First-principles data

## orthorhombic HfSi in #62, Hf–Si vacancy pair
r2SCAN results
remark: not checked against measurements
E_bind for Si vacancy and Hf vacancy (> 0 is attractive): 0.69 eV

## short-circuited Re(0001)/Hf0.5Zr0.5O2(001)/Re(0001) capacitor with a polar Pca2_1 film, abrupt monodomain MFM stack, ordered alloy of 8 cation layers, hcp Re strained to the ferroelectric's lattice, P with respect to cubic fluorite
LDA on r2SCAN+rVV10 geometries results
remark: the same calculation in r2SCAN+rVV10 missed its lab check; the electrode is strained by up to 5.5%; includes any change in the interface's bonding
ΔΦB for electrons (P away from electrode − P toward electrode): -0.51 eV

## aqueous cleavage of the Si-O bond of SiH-O at a corner of the cage Si4O6, whose other corners bear H (a cluster model of hydrogen silsesquioxane) by HF2⁻, associative pathway, 3 additional explicit waters, etchant concentration 1 mol/L
ωB97M-V/C-PCM//B3LYP-D4 results
remark: this method missed its lab check; rough, as its top isn't a saddle
maximum Gibbs energy rise from the reactants or any minimum to a later transition state at 25 °C: 37.4 kJ/mol
log10 of the Eyring rate constant per bond (s⁻¹) at 25 °C and 1 M etchant: 6.2

## gaseous trimethoxy(phenyl)silane (SiPh(OMe)3), C atom (bonded to H and 2 C; C-C 1.39 Å; the lower in binding energy of 2 such; one of 2 alike), isolated, in vacuum
r2SCAN+rVV10 results
length of the C–H bond: 1.08 angstrom

## gaseous SiHEt, name: ethylhydridosilicon
ωB97X-D3(BJ) results
Si partial atomic charge (Hirshfeld): 0.14 e
Hirshfeld charge on the terminal H atom bonded to the central Si: -0.10 e
Hirshfeld charge of the ethyl ligand: -0.04 e

## H2S adsorbed on bare GaP(110), coverage 0.80 per nm², intact
RPBE-D3//r2SCAN+rVV10 results
remark: the same calculation in r2SCAN+rVV10 missed its lab check
adsorption energy (negative if bound): -0.81 eV

## α-cristobalite SiO2(101) surface with 4.9 single silanol groups per nm², Nb atom (in C16H41N4Nb; bonded to 4 N, and to O of the surface) of reacted Nb(NtBu)(NEt2)3 (turned into C16H41N4Nb (with H2 from the slab, on O)), adsorbate coverage of 0.61 per nm²
r2SCAN on r2SCAN+rVV10 geometries results
remark: other products may be lower
ground-state Bader charge of Nb: 2.40 e
Bader atomic charge q(Nb) in the core-hole final state, hole charge counted: 2.20 e
Bader electrons gained by the adsorbate upon core-hole creation (overestimates the charge transfer): 0.20

## low-density a-InGaZnO4 model with ρ = 4.75 g·cm⁻³, In atom (neighbours O at 2.04 and 2.05 Å; nearest metal Zn at 3.19 Å; 2.96 Å from the defect) with the most spin in its sphere at an O vacancy holding one H (charge 0; as H on metal; the missing O was bonded to 2 In and 1 Ga; nearest metals Ga at 1.8 Å, In at 2.0 Å, In at 3.0 Å, Zn at 3.1 Å and In at 3.8 Å)
LAK on r2SCAN geometries results
remark: not checked against measurements; a learned potential made the glass; the isotropic part lacks core polarization; this form is never the stable one in HSE06
¹¹⁵In isotropic hyperfine coupling constant: 6741 MHz
principal value of A(¹¹⁵In) with the smallest magnitude: 6622 MHz
principal value of A(¹¹⁵In) with the second-largest magnitude: 6649 MHz
¹¹⁵In HFCC (largest-magnitude principal component): 6952 MHz

## cubic AlCo in #221, free-standing (111) nanofilm (thickness 0.41 nm), 5 atomic planes, top and bottom surfaces terminated by aluminum
PBEsol results
remark: this method missed its lab check on elements' work functions
WF: 4.61 eV

## extra H2O (molecular or dissociated to form two hydroxyls) in amorphous Ga2O3, at a site beside a void where it rests at charge 0 as a whole molecule, with O bonded to Ga at 2.20 Å, Fermi level at the conduction band minimum, against water vapour
HISS results
remark: a learned potential made the glass; not checked against measurements, and a related check on crystals missed; without dispersion; one site in one model
energy required to form the defect in charge state 0: -0.10 eV

## the gas-phase ion-pair formation e⁻ + IrMeF → IrMe⁺ + F⁻ + e⁻
ωB97M-V//ωB97X-D3(BJ) results
remark: not checked against measurements; a ground state's spin is unsure
thermochemical reaction threshold ΔE(0 K): 9.04 eV

## diamond cubic Si in Fd-3m, Se on Si's site next to a vacancy of Si, charge -1, spin 1/2, about Cs symmetry, nucleus: Si with 3 Si at 2.36 to 2.43 Å, with the most spin, mean of 2 alike
DD-PBE0 on HSE06 geometries results
remark: sensitive to the k-mesh; the isotropic part lacks core polarization
²⁹Si isotropic hf coupling (Axx + Ayy + Azz)/3: -447 MHz
anisotropic ²⁹Si hyperfine constant b (A∥ = a + 2b): -18.7 MHz

## gaseous Pd(allyl)(NH2)⁻, doublet, anion of: (allyl)(amido)palladium
ωB97X-D3(BJ) results
length of the shortest bond between central Pd and ligand C: 2.122 angstrom
maximum Pd–C distance (central atom to ligand): 2.390 angstrom
distance between the palladium and nitrogen atoms: 2.045 angstrom
N-Pd-allyl angle: 164 degrees

## diffusion of the Si self-interstitial along the coincidence interface of B20 CoSi(001) with Ti-terminated TiN(111), 6:15 coincidence cell, rotation angle 0°, TiN strained by 1.5% and -2.4%
r2SCAN results
remark: this method missed its lab check; an idealized interface; the host has moments that may be an artifact; not relaxed in its magnetic state; the interface was relaxed in a higher electronic state
migration energy along [100]: 1.95 eV
migration energy along [010]: 1.95 eV

## Ga-doped wurtzite Al0.75Sc0.25N with Ga on 16.7% of cation sites, (0001) epitaxial film, biaxial strain of -1%, alloy modelled by one Al28Sc12Ga8N48 SQS, spatially uniform P reversal passing through hexagonal BN-like layers
r2SCAN results
remark: the same calculation in r2SCAN+rVV10 missed its lab check; real films switch at far lower fields
intrinsic coercive field from max. dE/dP along the path, forward switching: 32.9 MV/cm
backward intrinsic coercive field (maximum-slope estimate from the switching path): 32.8 MV/cm

## antipolar orthorhombic Pbca ZrO2 with a silicon cation fraction of 6.25%, epitaxial constraint: polar phase (001), biaxial strain -1%, orientation of lowest energy for this phase, 1 SQS, Zr30Si2O64
PBEsol results
remark: not checked against measurements
computed VBM–CBM gap (counting any defect levels): 3.45 eV

## a-Si3N4 with 4.3 NH2/nm² and 4.3 NH/nm², MoO2Br2 adsorbed, surface cell area 1.16 nm²
optB88-vdW//r2SCAN+rVV10 results
remark: not checked against measurements; one patch of a glass that a learned potential made; the slab has a lower form
energy change on adsorption of the intact molecule (negative if bound): -1.52 eV

## Nb,N-codoped monoclinic ZrO2 (P21/c) with Nb on 12.5% of cation sites and N on 6.25% of anion sites, fully relaxed, single Zr28Nb4O60N4 SQS
LDA results
remark: not checked against measurements
computed VBM–CBM gap (counting any defect levels): 2.75 eV

## the gas-phase dissociative electron attachment e⁻ + Rh(NH2)(chd) → Rh(NH2)⁻ + chd, chd: 1,3-cyclohexadiene
B2GP-PLYP-D3(BJ)//ωB97X-D3(BJ) results
remark: not checked against measurements
thermochemical reaction threshold ΔE(0 K): 2.76 eV

## gaseous HNO⁺, doublet, cation of: nitroxyl
ωB97X-D3(BJ) results
N partial atomic charge (Hirshfeld): 0.38 e
O partial atomic charge (Hirshfeld): 0.30 e
H partial atomic charge (Hirshfeld): 0.32 e
Hirshfeld spin population on the N atom: 0.43
Hirshfeld spin population on the O atom: 0.46
Hirshfeld spin population on the H atom: 0.11

## NiCl2(10-14) slab, ligand transfer Cl* + HCOOH → HCOO* + HCl, which hands HCOO to a top Ni atom (originally bonded to 5 Cl), 1.44 nm² supercell
r2SCAN+rVV10 results
ZPE correction to the activation energy from the adsorbed state: -0.13 eV
difference in zero-point vibrational energy between the transition state and the separated reactants: -0.07 eV
zero-point energy change upon adsorption prior to reaction: 0.06 eV
ΔZPE of reaction (separated reactants → separated products): -0.11 eV

## a-Al2SiO5, reaction Si-O + H2O → Si-OH + H-O of one molecule with one Si-O bond, mean from a sample of 3 typical bonds
rev-vdW-DF2 on r2SCAN+rVV10 geometries results
remark: the same calculation in r2SCAN+rVV10 missed its lab check on reaction energies; a learned potential made the glass; the search is unsure in glasses with a metal; at some sites the attacked bond doesn't fully break
ΔE_rxn (vs. free molecule + empty glass, negative = favourable): 0.67 eV

## gaseous Nb(SiH3)Cl4, name: tetrachloro(silyl)niobium
ωB97X-D3(BJ) results
Nb partial atomic charge (Hirshfeld): 0.63 e
Hirshfeld partial charge on the silyl ligand: -0.05 e
lowest Cl Hirshfeld atomic charge: -0.15 e
maximum Cl partial atomic charge (Hirshfeld): -0.13 e

## the intermediate in the aqueous cleavage of the Si-C bond of SiF3-CH3 (a cluster model of a low-k organosilicate) by acid hydrolysis with H3O⁺, 4 further explicit waters, etchant at 1 mol/L, associative path; at this point: adduct
ωB97M-V/SMD//B3LYP-D4 results
Wiberg bond index (WBI) for the Si-C bond to the departing group: 0.78
charge of the central Si in Knizia's intrinsic atomic orbital scheme: 1.92 e
IAO atomic charge on the departing C atom: -0.94 e
Si-O Wiberg bond order (new bond): 0.65